DFT results

When α-CdSO4 (space group Pmn21) (at 8 GPa) is calculated with PET-OMAD-S (machine-learned potential), the bulk modulus is 113 GPa.

When trigonal TaNbInC (space group P-3m1, trigonal) is calculated with GGA-PBEsol, the mean atomic volume is 15.4 Å³ per atom.